First-principles data

formula, space group, system, theory, remark, result
CdZnMnTe3 (001), "Imm2, orthorhombic", another cut, r²SCAN, may be polar, surface energy σ 1.18 J m⁻²
NaPbF3, "R3c, rhombohedral", -, AFQMC on cohesion (with the RPA's size correction), -, E_coh (AFQMC) 4.06 eV/atom; relative correlation contribution to the cohesive energy 34.5 %
half-Heusler ZrPtSn, -, -, r²SCAN, -, mean atomic volume 21.6 A^3/atom
NbAg2, P6/mmm, (10-10) surface, r²SCAN, -, surface energy σ 1.80 J m⁻²
AgPbF6, "P-1, triclinic", -, r²SCAN, the magnetic order is undecided, total magnetic moment per atom 0.12 μB per atom
AlSiO3, P-31m, -, PBE0, -, total magnetic moment per atom 0.00 μB per atom
ScTi2N3, "P-3m1, trigonal", "double counting: following, bands: r2scan, kelvin: 600", r²SCAN+DMFT at 600 K, -, "DMFT magnetic-ion character of the band-edge states (lesser of the two edge values, 0 if there is no gap or a broad band defines it) 0.00 %"
Ba2Ni5Ge4, C2/m, -, r²SCAN, -, density 6.78 g/cm³; energy relative to competing phases 1 meV/atom; cohesive energy of the solid 4.36 eV/atom; density of states at the Fermi energy 0.61 per eV per atom